Simulation summary

| Compound | Space group | Case | Functional | Remark | Result |
|---|---|---|---|---|---|
| Al2PAs | P3m1 | - | GGA-PBE | doubtful | me* 0.33 m₀ |
| HfZrCSe | R3m | (0001) in-plane biaxial strain of +2.4%, no out-of-plane cell relaxation | GGA-PBEsol | - | energy relative to the unstrained structure 20.73 meV/atom; half-trace of the in-plane stress tensor (compression negative) 8.385 GPa |
| NaInCl4 | P3m1 | - | DFT-LDA | doubtful | softest optical mode frequency at q = 0 (negative if unstable) 62.60 cm-1 |
| CdCeRu2O6 | R32 | at 2 GPa | MACE-MPA-0 (machine-learned potential) | - | average volume per atom 11.7 Å3/atom |